[r2SCAN] S at the asymmetric 70° grain boundary (10 -6 -4 1)/(8 -6 -2 -9) in hcp Ru, lowest arrangement found, 3.97 solute atoms per nm² (remark: the solute changed the boundary's structure; a lower structure may exist): d_min(S-Ru) = 2.22 Å, avg. Bader charge (S solutes) = -0.57 e, average volume of the Voronoi polyhedra around the S solute atoms = 14.0 Å3